First-principles data

GaSbSeTe<sub>2</sub> [Imm2]
functional: PET-OMat-S (machine-learned potential)
mean atomic volume: 28.1 Å³ per atom

CeO<sub>2</sub>(1 0 0) surface [I4<sub>1</sub>/amd], d<sub>slab</sub> = 4.2 Å
functional: DFT (LDA)
electron affinity: 4.00 eV
expt.: CeO2 (Fm-3m): electron affinity 4 eV (from conduction band minimum versus vacuum)

ordered Mg<sub>0.2</sub>Zn<sub>0.8</sub>O [Cm]
functional: DFT (PBEsol)
formation enthalpy: -1.70 eV atom⁻¹

KNbO3 [P4mm], neutral O vacancy (next to 1 Nb), 30-atom cell, from the pure elements
functional: DFT (PBEsol)
formation energy: 5.34 eV

ordered Mg<sub>0.5</sub>Hg<sub>0.5</sub>Te(11-20) surface [R3m], d<sub>slab</sub> = 9.2 Å
functional: DFT (PBEsol)
ionisation energy: 5.38 eV

ordered In<sub>0.5</sub>Ga<sub>0.5</sub>S [P6<sub>3</sub>mc], isolated sheet, 1-layer slab
functional: DFT (r2SCAN)
remark: doubtful: it includes the strain energy of another functional's geometry
formation enthalpy: -0.72 eV atom⁻¹

rutile SnO<sub>2</sub>(0 0 1) surface, d<sub>slab</sub> = 8.0 Å
functional: PBE+D3
electron affinity: 6.07 eV
expt.: SnO2 (P42/mnm): electron affinity 4.5 eV

Ag<sub>2</sub>Au<sub>3</sub>Pt<sub>5</sub> [P1]
functional: DFT (PBEsol)
formation enthalpy: 0.04 eV atom⁻¹

WCoP(0 0 1) surface [Pnma], d<sub>slab</sub> = 10.0 Å
functional: DFT (r2SCAN)
D(E) averaged from about 0.2 eV below to about 0.2 eV above E<sub>F</sub>: 0.564 states/eV per atom

Pt<sub>2</sub>NbSi<sub>3</sub> [Pmc2<sub>1</sub>], Ti-for-Nb substitution (Ti<sub>Nb</sub>), 1 out of 4
functional: DFT (r2SCAN)
unit-cell edge length a: 3.557 Å
b-axis length: 9.360 Å
c-axis lattice parameter: 5.500 Å
⟨d⟩ from the doped site to its 10 NNs: 2.713 Å
atomic volume change ΔΩ/Ω<sub>0</sub>: -0.344 %

SnCuNi<sub>2</sub>(1 0 0) surface [Ama2], d<sub>slab</sub> = 8.5 Å
functional: DFT (r2SCAN)
remark: doubtful: it includes the strain energy of another functional's geometry
surface energy σ: 1.29 J/m²

ZrHf<sub>2</sub>Se<sub>6</sub>, isolated sheet
functional: RPBE
ionisation energy: 5.36 eV